[DFT (r2SCAN)] Rh3Ir (space group #65): density of states within about 0.2 eV of the Fermi level = 1.197 states/eV per atom, mean Fermi velocity = 5.368 10⁵ m/s, Drude plasma energy (mean over directions) = 9.629 eV, resistivity times mean free path, ρλ (mean over directions) = 3.611 10⁻¹⁶ Ω m²
[rev-vdW-DF2] PtSnS4 (space group #164): lowest optical phonon at the zone centre (negative if imaginary) = 30.81 cm⁻¹
[AM05] Ba4N2HI (space group #166): energy of formation = -1.00 eV/atom
[HSE03] MgMoSe4 (space group C2/c), +1.5% biaxial strain in the (010) plane: calculated smallest direct gap = 0.459 eV
[DFT (PBEsol)] VAl2AsO8 (space group #216): volume = 10.7 Å³/atom
[DFT (PBEsol)] SnNiSrGe2 (space group #107): density of states within about 0.2 eV of the Fermi level = 0.376 states/eV per atom, shear modulus (Hill average) = 33.55 GPa, Young's modulus (Hill average) = 87.94 GPa, elastic constant C11 = 111.8 GPa, elastic constant C12 = 61.27 GPa, elastic constant C13 = 57.18 GPa
[DFT (PBEsol)] rhombohedral perovskite GaLaO3, uniaxially strained by -1% along [0001] (remark: without LO-TO splitting): top optical phonon = 700 cm-1
[HISS] ordered AuAlSe0.5S1.5 (space group #5): calculated smallest direct gap = 2.940 eV